Compound  System  Theory  Remark  Result
4H-SiC (P63mc) with a substitutional Be concentration of 1.3×10²¹/cm³ (2.78% of C lattice sites)  periodic array of neutral dopants, site beside 4 Si (quasi-cubic), at the undoped r2SCAN lattice, site symmetry 3m, no spin-orbit coupling  TASK on r2SCAN geometries  not checked against measurements; another form is close in energy, and other methods may prefer it; the valence band edge is ill-defined  computed Be p in-gap level position (minority spin, mean) relative to the valence band maximum 1.05 eV; computed bottom of the Be p in-gap level in the minority-spin channel, referenced to the valence band maximum 0.82 eV; computed top of the minority-spin Be p level in the gap above the valence band edge 1.36 eV; minority-spin in-gap Be p level occupation 64 %; Be weight of the minority-spin Be p gap level 26 %
hydroxylated ZrO2(-111) of the monoclinic phase, with 4.5 bridging OH groups per nm²  reaction O-H* + AlCl3 → O-AlCl2* + HCl (first ligand exchange), 1.33 nm² cell  HSE06-D3(BJ)//r2SCAN+rVV10  not checked against measurements  ΔE_rxn (separated reactants → separated products) -2.44 eV